Computed values

DFT (PBEsol) gives HfTi2Al4 [I4/mmm, tetragonal] a D(E) averaged from about 0.2 eV below to about 0.2 eV above EF of 0.729 states/eV per atom, a Hill shear modulus of 75.23 GPa, a VRH Young's modulus of 186.3 GPa, an elastic stiffness c11 of 199.3 GPa, an elastic stiffness c12 of 112.5 GPa and an elastic stiffness c13 of 62.29 GPa.
HSE06 hybrid DFT predicts that Pd2Cu7 (11-20) [P-31m, trigonal] (film thickness 9.0 Å) has a D(E) averaged from about 0.2 eV below to about 0.2 eV above EF of 0.233 states/eV per atom.